Calculated properties

With PBEsol, we obtain for Nb2Au4Cd3 (P-3m1) a ΔH_f of 0.00 eV atom⁻¹.
With PBEsol, we obtain for SnAt₂ (P6₃mc) (remark: doubtful: it includes the strain energy of another functional's geometry) a ΔH_f of -0.56 eV atom⁻¹.
Calculations on Cs₃RbPd₂H₄ (Amm2) with PET-MAD-S 1.6+D3(BJ) (machine-learned potential) yield a ΔH_f of -0.27 eV atom⁻¹.
With r2SCAN, we obtain for Au₂Mn (I4/mmm) a ΔH_f of -0.31 eV atom⁻¹.